Simulation summary

At the DFT-PBEsol level, a neutral rhodium-on-gallium antisite defect (5-fold site) in Ca2Rh4InGa3 (space group P-4m2, No. 115) (cell size N_atoms = 30) shows a density of states within about 0.4 eV of the Fermi energy of 0.527 states/eV per atom. According to DFT (LDA), a Bi3InS6(0 1 0) slab (space group P21/m, No. 11) (d_slab = 4.0 Å) has an electron affinity of 4.3 eV. According to HISS, a (11-20) slab of RuAgCu2 (thickness: approx. 8 Å) has a magnetization M of 0.4 μ_B/atom. According to DFT-r2SCAN, a gadolinium-for-yttrium substitution in YPd5Te (space group P4/mmm, No. 123) (on 1 of 4 sublattice sites) has a substitution energy E_sub of 0.2 eV. At the HISS level, a Sc2Te3(0 0 1) slab (space group Fddd, No. 70) (d_slab = 18.2 Å) shows a calculated E_g (direct) of 1.351 eV. According to r²SCAN+D3(BJ), a CaRh2GaSi(1 0 0) slab (space group I4mm, No. 107) (d_slab = 6.2 Å) has a density of states within about 0.2 eV of the Fermi energy of 0.648 states/eV per atom. At the mBJ level, a neutral vacant gallium site (site 2 of 4) in InGa4BP6 (space group P1, No. 1) (cell size N_atoms = 24) shows a calculated width of the largest electronic gap close to E_F of 1.062 eV and a calculated highest occupied to lowest unoccupied eigenvalue gap of 0.000 eV. At the rVV10 level, a bismuth-for-selenium substitution (next to 2 Ti and 1 Zr) in ordered Zr0.5Ti0.5Se2 (space group P2/m, No. 10) (dopant: Bi, 25%) shows a density of states within about 0.4 eV of the Fermi energy of 0.576 states/eV per atom. According to DFT-PBEsol, Ti6Ag3Au5 (space group Amm2, No. 38) has a magnetization M of 0.0 μ_B/atom. At the DFT-PBEsol level, Ti4CuNiAl6 (space group P-3m1, No. 164) shows a density of states within about 0.4 eV of the Fermi energy of 0.863 states/eV per atom, a spin polarization ratio near the Fermi energy of -6.77 %, a Voigt–Reuss–Hill shear modulus of 94.75 GPa, an E_VRH of 228.8 GPa, a maximum atom-resolved spin moment of 0.425 μ_B and a mixing enthalpy with respect to P63/mmc Ti2NiAl3 and P63/mmc Ti2CuAl3 of -1.525 meV per atom. According to DFT-PBEsol, a (001) slab of MoNiB2 (roughly 13 angstroms thick, using the ordered phase's crystallographic axes, outermost nickel atoms replaced by cobalt) has a work function of 4.5 eV. At the PET-OMat-S (machine-learned potential) level, a neutral chromium-on-indium antisite defect (6-fold site) in CrIn2Se4 (space group Imma, No. 74) (28-atom supercell, elemental reference states) shows an E_form of -0.1 eV. At the r²SCAN+rVV10 level, Ru substituting for Co in V2CoGa (space group P4/mmm) (1 in 8) (remark: doubtful: it includes the strain energy of another functional's geometry) shows a substitution energy E_sub of -1.9 eV. At the DFT-HSE06 level, Pt substituting for Pd (site 1 of 3) in Sr2Pd4CuSn3 (space group P-4m2) (1 in 16) shows a substitution energy E_sub of -0.1 eV. According to DFT-HSE06, ZrPd2Zn2 (space group P4/mbm, No. 127) has a calculated bandgap of 0.0 eV. At the DFT-PBEsol level, a neutral Ga vacancy in NbPt6Ga (space group P4/mmm) (32-atom cell) shows a density of states within about 0.4 eV of the Fermi energy of 0.488 states/eV per atom. At the DFT-PBEsol level, an In2HfSiO7(0 1 0) slab (space group Cm, No. 8) (d_slab = 8.8 Å) shows an ionization potential (IP) of 7.0 eV. At the DFT-r2SCAN level, a (100) slab of Sr2IrO3 (ca. 7 Å thick, in the ordered crystal's own setting) shows a calculated bandgap of 0.0 eV. According to TM, Sc4Se3STe2 (space group Cm, No. 8) (remark: doubtful: it includes the strain energy of another functional's geometry) has a ΔH_f of -1.6 eV per atom. According to DFT-r2SCAN, the (010) surface of Li2S (space group Pnma) (7.5 Å film) has an electron affinity of 1.4 eV. According to HSE03, an YbHg2(10-11) slab (space group P6/mmm, No. 191) (d_slab = 10.6 Å) has a work function of 3.4 eV. According to DFT-r2SCAN, a chromium-for-titanium substitution in BaTiO3 (space group Amm2, No. 38) (on 1 of 8 sublattice sites) has a net spin magnetic moment per cell of 2 μ_B and a maximum atom-resolved spin moment of 1.716 μ_B. According to DFT-r2SCAN, a neutral copper-on-germanium antisite defect (4-fold site) in Ba2Cu4SnGe3 (space group P-4m2, No. 115) (cell size N_atoms = 30) has an average outward relaxation of the first-neighbor shell around the defect of 0.086 Å and a largest atomic shift in the host crystal of 0.125 Å. At the DFT-HSE06 level, a (10-10) slab of Sc3Ir2In3 (ca. 13 Å thick, in the ordered crystal's own setting) (remark: doubtful: this k-mesh is coarse for a metal) shows a work function of 3.5 eV.